crystal, symmetry, case, method, remark, result
rhombohedral Ca2RuAgO6, R3, "neutral V_Ru, supercell of 40 atoms", DFT (PBEsol), "doubtful: the moment doesn't fit the electron count, so bands are partly filled on this k-mesh", M_tot per cell 1.49 Bohr magnetons; largest local magnetic moment (spin contribution) 0.237 Bohr magnetons
MgSiO3 post-perovskite, -, "Re_Mg, doped with 25% rhenium", DFT (PBEsol), -, M_tot per cell 1 Bohr magnetons
monoclinic VMn2Se3, Pm, "Os_Mn (8-fold site), 1 in every 8 substituted", vdW-DF2, "doubtful: the moment doesn't fit the electron count, so bands are partly filled on this k-mesh", M_tot per cell 2.561 Bohr magnetons; largest local magnetic moment (spin contribution) 3.334 Bohr magnetons
M-type GdTaO4, C2/c, "F substituting for O (4-fold site), 12.5% F", HSE06 hybrid DFT, "doubtful: the run may have ended in a false, metastable or unconverged electronic or spin state", M_tot per cell 13 Bohr magnetons
chalcopyrite MgSiP2, -, "Na_Mg, 1 in every 16 substituted", r2SCAN meta-GGA, "doubtful: the moment doesn't fit the electron count, so bands are partly filled on this k-mesh", M_tot per cell 0.756 Bohr magnetons; largest local magnetic moment (spin contribution) 0.073 Bohr magnetons
orthorhombic Cu2CdSiS4, Pmn21, "Rh_Cd, 1 in every 4 substituted", DFT (PBEsol), -, M_tot per cell 1 Bohr magnetons; largest local magnetic moment (spin contribution) 0.490 Bohr magnetons
stibnite Sb2S3, -, "Ta_Sb (5-fold site), 1 in every 16 substituted", DFT-LDA, "doubtful: the moment doesn't fit the electron count, so bands are partly filled on this k-mesh", M_tot per cell 0.772 Bohr magnetons; largest local magnetic moment (spin contribution) 0.419 Bohr magnetons
orthorhombic Mg2NiO4, Imma, "Cu_Ni, 1 in every 4 substituted", r²SCAN+rVV10, -, M_tot per cell 1.003 Bohr magnetons; largest local magnetic moment (spin contribution) 0.487 Bohr magnetons
kagome-staircase Ni3V2O8, -, "Ru_V, 1 in every 4 substituted", TM, -, M_tot per cell 11 Bohr magnetons; largest local magnetic moment (spin contribution) 1.577 Bohr magnetons
monoclinic HfVO4, C2/m, "P_O (site 1 of 4), 1 in every 24 substituted", vdW-DF2, -, M_tot per cell 5 Bohr magnetons; largest local magnetic moment (spin contribution) 0.957 Bohr magnetons
orthorhombic CuGeO3, Pmma, "Al_Cu, 1 in every 8 substituted", rVV10, not the ground state, M_tot per cell 6 Bohr magnetons; largest local magnetic moment (spin contribution) 0.603 Bohr magnetons
chalcopyrite AgInSe2, I-42d, "Co_In, 1 in every 8 substituted", BLYP, "doubtful: the moment doesn't fit the electron count, so bands are partly filled on this k-mesh", M_tot per cell 2.904 Bohr magnetons; largest local magnetic moment (spin contribution) 2.117 Bohr magnetons
monoclinic InGa6P4As3, Cm, "neutral V_P (site 2 of 4), supercell of 42 atoms", DFT-LDA, doubtful, M_tot per cell 0.000 Bohr magnetons; largest local magnetic moment (spin contribution) 0.000 Bohr magnetons
orthorhombic Sr2SiO4, Fddd, "Ga_Si, 1 in every 6 substituted", vdW-DF-cx, -, M_tot per cell 0.972 Bohr magnetons; largest local magnetic moment (spin contribution) 0.124 Bohr magnetons
tetragonal KMg4Sb3, P4/mmm, "Ag_Mg, 1 in every 16 substituted", PBEsol+U, doubtful, M_tot per cell 0.248 Bohr magnetons; largest local magnetic moment (spin contribution) 0.033 Bohr magnetons
wurtz-kesterite Li2CoSnS4, -, "neutral Sn_Li (site 1 of 2), supercell of 32 atoms", r²SCAN+rVV10, -, M_tot per cell 11 Bohr magnetons; largest local magnetic moment (spin contribution) 2.415 Bohr magnetons
tetragonal perovskite SrHfO3, -, "Ti_Sr, 1 in every 8 substituted", SCAN+rVV10, -, M_tot per cell 2.002 Bohr magnetons; largest local magnetic moment (spin contribution) 1.653 Bohr magnetons
monoclinic TiGaF5, C2/c, "neutral V_Ga, supercell of 28 atoms", r2SCAN meta-GGA, -, M_tot per cell 1 Bohr magnetons; largest local magnetic moment (spin contribution) 0.389 Bohr magnetons
Sr2SeBr2, -, "Te substituting for Br in a sheet, 1 in 14", DFT-LDA, -, M_tot per cell 1 Bohr magnetons
CsTe, Pbam, "Bi substituting for Te, 1 in 16", MGGAC, -, M_tot per cell 1.011 Bohr magnetons; largest local magnetic moment (spin contribution) 0.344 Bohr magnetons
Sc2PbHfO6, R3, "Cd substituting for Sc (site 2 of 2), 1 in 8", r²SCAN+rVV10, -, M_tot per cell 1 Bohr magnetons; largest local magnetic moment (spin contribution) 0.172 Bohr magnetons
cubic SrCaSi, F-43m, "neutral V_Sr, supercell of 24 atoms", r2SCAN meta-GGA, -, M_tot per cell 2 Bohr magnetons; largest local magnetic moment (spin contribution) 0.111 Bohr magnetons
MgH4O2I2, C2/m, "S substituting for I, 1 in 6", r2SCAN meta-GGA, -, M_tot per cell 1 Bohr magnetons; largest local magnetic moment (spin contribution) 0.706 Bohr magnetons
zircon-type LaVO4, -, "Al_V, 1 in every 8 substituted", r2SCAN meta-GGA, -, M_tot per cell 2 Bohr magnetons; largest local magnetic moment (spin contribution) 0.368 Bohr magnetons
rhombohedral ordered MoSe1.5Te0.5, R3m, "neutral Mo_Te, supercell of 24 atoms", DD-PBE0, -, M_tot per cell 2 Bohr magnetons; largest local magnetic moment (spin contribution) 1.427 Bohr magnetons
tetragonal SnS2, I-42d, "Sb_Sn, 1 in every 10 substituted", PBEsol+D3, -, M_tot per cell 1 Bohr magnetons; largest local magnetic moment (spin contribution) 0.194 Bohr magnetons
orthorhombic LuScZrO5, Cmc21, "neutral V_Sc, supercell of 32 atoms", r2SCAN meta-GGA, -, M_tot per cell 3 Bohr magnetons; largest local magnetic moment (spin contribution) 0.708 Bohr magnetons
chalcopyrite CuBS2, -, "Co_Cu, 1 in every 8 substituted", TM, -, M_tot per cell 1.999 Bohr magnetons; largest local magnetic moment (spin contribution) 1.659 Bohr magnetons
tetragonal Mg3Ga2Si3N8, P-4, "neutral Mg_Ga (site 2 of 2), supercell of 32 atoms", r2SCAN meta-GGA, -, M_tot per cell 1 Bohr magnetons; largest local magnetic moment (spin contribution) 0.107 Bohr magnetons
half-Heusler TiPtGe, F-43m, "Ir substituting for Ti, 1 in 8", DFT-LDA, "doubtful: the moment doesn't fit the electron count, so bands are partly filled on this k-mesh", M_tot per cell 0.540 Bohr magnetons; largest local magnetic moment (spin contribution) 0.169 Bohr magnetons
monoclinic Ba3NF3, P21/m, "Se_N, 1 in every 4 substituted", DFT (PBEsol), "doubtful: the moment doesn't fit the electron count, so bands are partly filled on this k-mesh", M_tot per cell 0.704 Bohr magnetons; largest local magnetic moment (spin contribution) 0.014 Bohr magnetons
Ca3V2O8, C2/m, "K substituting for Ca (site 1 of 2), 16.7% K", mBEEF, -, M_tot per cell 1 Bohr magnetons; largest local magnetic moment (spin contribution) 0.181 Bohr magnetons